Computed values

| crystal | space group | system | theory | remark | substitution energy [eV] |
|---|---|---|---|---|---|
| TiNbRu$_4$Al$_2$ | R$\bar{3}$m | Sn$_{\mathrm{Al}}$ defect, 1 in 8 | PBEsol | - | 0.7 |
| Al6P5N | P31m | S substituting for P (site 1 of 2), 1 in 15 | r²SCAN | doubtful | 0.1 |
| β-lithium arsenate | - | N$_{\mathrm{O}}$ defect (site 3 of 3), 1 in 16 | PBE+D3 | doubtful: it includes the strain energy of another functional's geometry | 4.9 |
| TaSiC$_2$ | P6$_3$mc | N$_{\mathrm{C}}$ defect (next to 4 Ta), 1 in 24 | PBE | - | -1.6 |
| MgSnO$_2$ | Pm | Ga$_{\mathrm{Mg}}$ defect (site 2 of 3), 1 in 6 | PBEsol+D3(BJ) | doubtful: it includes the strain energy of another functional's geometry | 3.1 |
| Al$_4$Te$_2$SeS | - | I$_{\mathrm{S}}$ defect in a sheet, 1 in 4 | SevenNet-0 (machine-learned potential) | - | 0.3 |
| cadmium indate | I4$_1$/amd | Si$_{\mathrm{In}}$ defect, 1 in 8 | PBE | doubtful | -1.8 |
| SnGe$_3$ | R3m | As$_{\mathrm{Ge}}$ defect (next to 1 Ge and 3 Sn), 1 in 21 | SevenNet-l3i5 (machine-learned potential) | - | 0.0 |
| Ta$_2$F | Fmmm | Se$_{\mathrm{F}}$ defect, 1 in 12 | r²SCAN+D3(BJ)-ATM | doubtful: it includes the strain energy of another functional's geometry | 2.6 |
| diamond-cubic Ge | Fd-3m | P substituting for Ge, 1 in 32 | PBE | doubtful: it includes the strain energy of another functional's geometry | 0.5 |
| low cristobalite (silica) | - | Sb$_{\mathrm{Si}}$ defect, 1 in 8 | PET-OMat-S (machine-learned potential) | - | 6.0 |
| CdZn$_3$S$_3$Se | R3m | Sb$_{\mathrm{Cd}}$ defect, 1 in 4 | LDA | doubtful: it includes the strain energy of another functional's geometry | 2.8 |
| GaAlO3 | R3c | Si substituting for Ga, 1 in 8 | LAK | doubtful: it includes the strain energy of another functional's geometry | 2.0 |
| Na$_3$Li$_3$Bi$_2$ | P$\bar{6}$m2 | Sb$_{\mathrm{Bi}}$ defect (next to 2 Li and 9 Na), 1 in 6 | LDA | doubtful: it includes the strain energy of another functional's geometry | -0.3 |
| InGa$_2$Al$_3$N$_6$ | P3m1 | Sn$_{\mathrm{Ga}}$ defect (site 2 of 2), 1 in 6 | SCAN | doubtful: it includes the strain energy of another functional's geometry | 3.3 |
| TiSi2O6 | C2 | Er substituting for Ti, 1 in 4 | MACE-MPA-0 (machine-learned potential) | - | 1.2 |